RbLiPbI4 in P21/m by r2SCAN+rVV10 -> volume 39 Å³/atom